First-principles data

Q: What does optB88-vdW//r²SCAN+rVV10 give for the reaction O-H* + Hf(MeCp)2Me2 → O-Hf(MeCp)2Me* + CH4 (Hf(MeCp)2Me2 = dimethylbis(methylcyclopentadienyl)hafnium) at a full inhibitor layer of acetylacetone (enol) (bound by Hacac + OH* → C5H7O2* + H2O; 3.3 per nm²), less one molecule per cell, on a-HfO2 slab with 6.7 surface OH per nm² (1.19 nm² cell) (remark: not checked against measurements; a surface atom is drawn up, over an unknown barrier; one patch of a glass that a learned potential made)?
A: The reaction energy to the adsorbed products, relative to the separated reactants is -1.48 eV and the ΔEr for non-interacting reactants going to non-interacting products is -1.36 eV.

Task: estimate the r²SCAN+rVV10 result for the reaction O-H* + Ru(C6H6)(chd) → O-Ru(chd)(C6H6·H)* (Ru(C6H6)(chd) = (benzene)(1,3-cyclohexadiene)ruthenium) on TiN(111) capped by 1 ML O in the next-layer N positions, with one in three O bearing H (0.93 nm² cell).
Answer: final-state (FS) bond length of the new H–C bond 1.09 Å and final-state (FS) bond length of the new Ru–O bond 2.23 Å

Q: What does transition-state theory on ωB97M-V//r²SCAN+rVV10 give for the reaction Co(C5H5)* + H2 → CoH* + CpH on methylated amorphous SiO2 (a model of SiOCH), with 2.8 Si-CH3 and 1.4 OH per nm², carrying the product of O-H* + CoCp2 → O-Co(C5H5)* + CpH (1.45 nm² cell, gas at 10 Pa) (remark: not checked against measurements; a spin crossing wasn't calculated; one patch of a glass that a learned potential made; the precursor's own reaction is doubtful; the product can fall back, so it assumes a further step that takes 1 s; the slab may have a lower form)?
A: The log₁₀ of the net reaction rate per surface site (s⁻¹) at 150 °C, side reactions ignored is -16.0, the log₁₀ of the net reaction rate per surface site (s⁻¹) at 250 °C, side reactions ignored is -11.6, the log₁₀ of the net reaction rate per surface site (s⁻¹) at 350 °C, side reactions ignored is -9.1 and the log₁₀ of the net reaction rate per surface site (s⁻¹) at 450 °C, side reactions ignored is -7.6.

Q: What does RPBE//r²SCAN+rVV10 give for an inhibitor layer of (dimethylamino)dimethyl(3,3,3-trifluoropropyl)silane (bound by SiMe2(C2H4CF3)(NMe2) → SiC6H13NF3* + CH3*) on clean W(110) surface (1.48 nm² cell) (remark: r2SCAN+rVV10 missed its lab check on layers' densities and losses; this form may be reached only by further steps)?
A: The saturation coverage θ_sat (filled until no sites remain or further molecules gain over 0.7 eV less than the first) is 1.3 molecules per nm².

Task: estimate the transition-state theory on optB88-vdW//r²SCAN+rVV10 result for the reaction Hf(NMe2)4 → Hf(NMe2)3* + NMe2* (Hf(NMe2)4 = tetrakis(dimethylamido)hafnium) at a full inhibitor layer of aniline (bound by aniline → C6H6N* + ½ H2; 3.3 per nm²) on clean Ru(10-10) surface (0.92 nm² cell, gas at 10 Pa) (remark: not checked against measurements; crowded by its periodic images; its electronic state is in doubt; r2SCAN+rVV10's magnetism here may be an artefact; the inhibitors move aside, over an unknown barrier; the product can fall back, so it assumes a further step that takes 1 s; with estimated vibrations).
Answer: log₁₀ of the net reaction rate per surface site (s⁻¹) at 150 °C, side reactions ignored -30.9, log₁₀ of the net reaction rate per surface site (s⁻¹) at 250 °C, side reactions ignored -28.8 and log₁₀ of the net reaction rate per surface site (s⁻¹) at 350 °C, side reactions ignored -27.3

Task: estimate the optB88-vdW//r²SCAN+rVV10 result for the reaction Hf(MeCp)2Me2 → Hf(MeCp)Me2* + MeCp* (Hf(MeCp)2Me2 = dimethylbis(methylcyclopentadienyl)hafnium) on bare Mo(110) (1.12 nm² cell) (remark: not checked against measurements).
Answer: ΔE_rxn (separated reactants → adsorbed products, surface annealed) -2.70 eV

Q: What does r²SCAN+rVV10 give for the reaction Ru(tmm)(CO)3 → Ru(tmm)(CO)2* + CO (Ru(tmm)(CO)3 = tricarbonyl(trimethylenemethane)ruthenium) at a full inhibitor layer of 3-hexyne (bound by hexyne → C6H10*; 0.6 per nm²) on disordered RuO2 layer on Ru(0001), with 3.8 OH per nm² (a model of ruthenium's native oxide) (1.57 nm² cell) (remark: not checked against measurements; a spectator ligand has slipped on or left its metal; from a constrained structure, not a true saddle; one patch of a glass that a learned potential made; the true top may be higher)?
A: The transition-state energy relative to the separated reactants is 0.05 eV and the ETS(inhibited) − ETS(uninhibited), each at its best site is -0.27 eV.

Q: What does optB88-vdW//r²SCAN+rVV10 give for the reaction Ru(acac)2(CO)2 → Ru(acac)(CO)2* + acac* (Ru(acac)2(CO)2 = bis(acetylacetonato)dicarbonylruthenium) on hydroxylated m-ZrO2(-111) surface (4.5 bridging OH/nm²) (1.33 nm² cell) (remark: r2SCAN+rVV10 missed its lab check on barriers; a higher saddle may lie on the way; crowded by its periodic images; includes a rearrangement of the surface; the adsorbed molecule has a nearly broken bond)?
A: The energy barrier with respect to the adsorbed state is 1.39 eV.

Q: What does r²SCAN+rVV10 give for the reaction CoCp(CO)2 → Co(C5H5)(CO)* + CO* (CoCp(CO)2 = dicarbonyl(cyclopentadienyl)cobalt) at a full inhibitor layer of aniline (bound by aniline → C6H6N* + ½ H2; 5.4 per nm²) on clean Cu(111) surface (1.48 nm² cell) (remark: not checked against measurements; a surface atom is drawn up, over an unknown barrier; from a constrained structure, not a true saddle)?
A: The transition-state energy relative to the separated reactants is 2.99 eV, the energy barrier with respect to the adsorbed state is 3.40 eV and the ETS(inhibited) − ETS(uninhibited), each at its best site is 4.06 eV.

Task: estimate the transition-state theory on r²SCAN+rVV10 result for HfCl4 adsorbed on a full inhibitor layer of aniline (bound by aniline → C6H6N* + H*; 2.7 per nm²), less one molecule per cell, on amorphous Al2O3 with no terminating surface groups (1.11 nm² cell) (remark: not checked against measurements; one patch of a glass that a learned potential made; with estimated vibrations).
Answer: Arrhenius parameter Ea of molecular desorption at 250 °C 1.75 eV, log10 A (s⁻¹), molecular desorption, 250 °C 18.0, log10 of the first-order rate constant for molecular desorption in s⁻¹ at 150 °C -2.8, log10 of the first-order rate constant for molecular desorption in s⁻¹ at 250 °C 1.2 and log10 of the first-order rate constant for molecular desorption in s⁻¹ at 350 °C 3.9

Task: estimate the r²SCAN+rVV10 result for the reaction O-H* + Hf(NMe2)4 → O-Hf(NMe2)3* + HNMe2 (Hf(NMe2)4 = tetrakis(dimethylamido)hafnium) at a full inhibitor layer of (dimethylamino)trimethylsilane (bound by SiMe3(NMe2) + H* → SiC3H9* + C2H7N; 2.5 per nm²), less one molecule per cell, on amorphous Si2N2O surface model with NH2, OH and NH groups at respective areal densities of 1.7, 3.4 and 3.4 nm⁻² (1.18 nm² cell) (remark: not checked against measurements; its edge-sharing tetrahedra may be unusually reactive; one patch of a glass that a learned potential made; the slab has a lower form).
Answer: transition-state energy relative to the separated reactants -0.33 eV, energy barrier with respect to the adsorbed state 0.50 eV, ETS(inhibited) − ETS(uninhibited), each at its best site 1.16 eV, reaction energy to the adsorbed products, relative to the separated reactants -1.43 eV and ΔEr for non-interacting reactants going to non-interacting products -0.69 eV